DFT (r2SCAN) predicts that YZrZn6 (space group P-6m2) has a volume of 17.0 A^3/atom.